- 6-coordinate surface site on α-AlF<sub>3</sub>(01-12), reaction Al* + THF(g) → Al(THF)* at a top Al atom (originally bonded to 6 F), 1.92 nm² cell: r²SCAN+rVV10 (remark: not checked against measurements; a state may be metastable) reaction energy for uptake of the ligand -1.86 eV
- CuCl<sub>2</sub>(001), reaction Cu* + Cl* + CH3SH(g) → Cu(SCH3)* + HCl(g) at a top Cu atom (originally bonded to 4 Cl), 1.67 nm² cell: rev-vdW-DF2//r²SCAN+rVV10 (remark: not checked against measurements; a lower magnetic state may exist; its electronic state is in doubt) reaction energy for uptake of the ligand -0.41 eV
- clean (-111) facet of m-ZrO<sub>2</sub>, reaction Zr(acnac)* + Hacnac(g) → Zr(acnac)2* + H* (on O) (acnac = 4-iminopent-2-en-2-olate) at a top Zr atom (originally bonded to 6 O), 1.33 nm² cell: ωB97M-V//r²SCAN+rVV10 (remark: not checked against measurements; a state may be metastable) reaction energy for uptake of the ligand -1.62 eV
- HfF4(-111), reaction Hf(C2H5)2* + F* + Zn(C2H5)2(g) → Hf(C2H5)3* + ZnF(C2H5)(g) at a top Hf atom (originally bonded to 6 F), 1.78 nm² cell: rev-vdW-DF2//r²SCAN+rVV10 (remark: not checked against measurements) reaction energy for uptake of the ligand 1.75 eV
- amorphous form of ZrF<sub>4</sub>, reaction ZrH2* + F* + SiH4(g) → ZrH3* + SiH3F(g) at a top Zr atom (originally bonded to 6 F), 1.39 nm² cell: RPBE//r²SCAN+rVV10 (remark: not checked against measurements; one site of one small amorphous model) reaction energy for uptake of the ligand 0.50 eV
- SnF<sub>4</sub>(001), reaction Sn(acnac)2* + F* + Hacnac(g) → Sn(acnac)3* + HF(g) (acnac = 4-iminopent-2-en-2-olate) at a top Sn atom (originally bonded to 6 F), 1.65 nm² cell: HSE06-D3(BJ)//r²SCAN+rVV10 (remark: not checked against measurements; a state may be metastable) reaction energy for uptake of the ligand 0.17 eV
- amorphous HfOF2, reaction HfH2* + F* + SiH4(g) → HfH3* + SiH3F(g) at a top Hf atom (originally bonded to 6 F), 1.39 nm² cell: rev-vdW-DF2//r²SCAN+rVV10 (remark: not checked against measurements; one site of one small amorphous model) reaction energy for uptake of the ligand 0.39 eV
- fluorinated rutile SnO<sub>2</sub>(110) surface with F coverage of 9.3 nm⁻², reaction Sn(Me2amd)* + F* + H(Me2amd)(g) → Sn(Me2amd)2* + HF(g) (Me2amd = N,N'-dimethylacetamidinate) at a top Sn atom (originally bonded to 5 O and 1 F), 1.29 nm² cell: r²SCAN+rVV10 (remark: not checked against measurements; a state may be metastable; sensitive to the slab's thickness) reaction energy for uptake of the ligand 0.66 eV
- GaN(0001), with three F for every four top Ga atoms, reaction Ga* + F* + HNMe2(g) → Ga(NMe2)* + HF(g) at a top Ga atom (originally bonded to 3 N and 3 F), 1.40 nm² cell: ωB97M-V//r²SCAN+rVV10 (remark: not checked against measurements; the polar slab has an unscreened field) reaction energy for uptake of the ligand -0.08 eV
- GaF3(01-12) with one added GaF3 unit, reaction Ga* + F* + Zn(C2H5)2(g) → Ga(C2H5)* + ZnF(C2H5)(g) at the added Ga atom (originally bonded to 6 F), 2.01 nm² cell: HSE06-D3(BJ)//r²SCAN+rVV10 (remark: not checked against measurements) reaction energy for uptake of the ligand -0.79 eV